Computed values

[r2SCAN+U] SrMgVF6 (P-31c): heat of formation = -3.67 eV atom⁻¹
[r2SCAN+rVV10] CsHgAuS2 (Cmme): heat of formation = -0.65 eV atom⁻¹
[r²SCAN] SrPd8Ga4 (I4/mmm): heat of formation = -0.62 eV atom⁻¹
[r²SCAN] PtIr₃Ba₂Sb₄ (P4̄m2, #115): heat of formation = -0.65 eV atom⁻¹
[r2SCAN+rVV10] BiCu₂Cs₄As (Amm2, #38): heat of formation = -0.40 eV atom⁻¹
[r²SCAN] LaNiRhSi2 (I-4m2): heat of formation = -0.91 eV atom⁻¹
[r2SCAN+rVV10] VAg₂Cs₂Te₄ (C222, #21): heat of formation = -0.69 eV atom⁻¹
[r²SCAN] Al₂Zn₁₀La (Fmmm, #69): heat of formation = -0.20 eV atom⁻¹
[r²SCAN] ordered ScPdGa₁.₅Al₀.₅ (Cm, #8): heat of formation = -0.80 eV atom⁻¹
[r²SCAN] PtNd₂BaO₅ (P4/mbm, #127): heat of formation = -2.87 eV atom⁻¹
[r²SCAN] Zn₃Au₅Ca₄ (Pm, #6): heat of formation = -0.69 eV atom⁻¹
[r²SCAN] CaAu3Al7 (R-3c): heat of formation = -0.50 eV atom⁻¹